Simulation summary

r²SCAN+rVV10 with HSE06 band edges run on Bi₂Te₃ monolayer in contact with Pt(100) (remark: the sheet didn't stay whole; this method failed a lab check: a barrier's change between two contacts, against spectra) finished: Schottky barrier to the valence band = 1.15 eV
r²SCAN+rVV10 run on Cmcm NiB(010) deposited on Fm-3m MgO(100) finished: closest atomic contact across the interface = 2.16 Å, dipole potential step across the interface = 2.23 eV
r²SCAN run on Zn₄Sb₂O₉ (P-3c1) finished: cell volume per atom = 10.9 Å^3/atom
r²SCAN+rVV10 run on Fm-3m Pd(110) deposited on F-43m ZnS(110) (remark: this method failed a lab check: work of separation) finished: separation work = 1.78 J m⁻²
r²SCAN+rVV10 run on Ia-3 Y2O3(110) on I-42d CuBS2(101) finished: separation work = 1.49 J m⁻², closest atomic contact across the interface = 1.32 Å, dipole potential step across the interface = -2.32 eV
r²SCAN run on Ta₃Re₃Co₂B (P-62m) finished: formation energy per atom = -0.29 eV per atom
r²SCAN+rVV10 run on I4/mmm SnF₄(001) deposited on P6₃/mmc WSe₂(0001) finished: separation work = 0.247 J m⁻², closest atomic contact across the interface = 3.07 Å, dipole potential step across the interface = 1.83 eV
r²SCAN with hybrid band edges run on amorphous Al₀.₅Zr₀.₅O₁.₅N₀.₁₇/GaN interface (remark: a learned potential made the glass; this method failed a lab check: barrier for electrons) finished: conduction band lineup (Al₀.₅Zr₀.₅O₁.₅N₀.₁₇ measured from GaN) = 1.68 eV
r²SCAN+rVV10 run on Sr₅Cd₃Sb₃F₇ (P4/nmm) finished: magnetization M = 0.00 μ_B/atom
r²SCAN with HSE06 band edges run on BeTe(110)/Y₃Ge₅ interface (remark: this method failed a lab check: a barrier's change between two contacts on one III–V crystal; this method failed a lab check: a barrier's change between two nitrides or other such compounds on Si or Ge) finished: Schottky barrier to the conduction band = 1.57 eV, Schottky barrier to the valence band = 0.835 eV
r²SCAN with HSE06 band edges run on GaP(110)/Mo₂C interface (remark: this method failed a lab check: a barrier's change between two contacts on one III–V crystal; this method failed a lab check: a barrier's change between two nitrides or other such compounds on Si or Ge) finished: Schottky barrier to the conduction band = 1.13 eV, Schottky barrier to the valence band = 1.10 eV
r²SCAN run on MnFeB₂ (112) (I4₁md) finished: surface formation energy = 2.23 J m⁻²